Simulation summary

Mo2AlC (molybdenum aluminum carbide) (No. 160)
functional: HSE06 hybrid DFT
density of electronic states g(E) within roughly 0.4 eV on either side of the Fermi level: 0.412 states/eV per atom

In6O12Te (No. 148), S(O) defect (2-fold site), x_S = 8.33%
functional: optB88-vdW
calculated widest gap in the density of states around EF: 0.625 eV
calculated occupied-unoccupied gap: 0.625 eV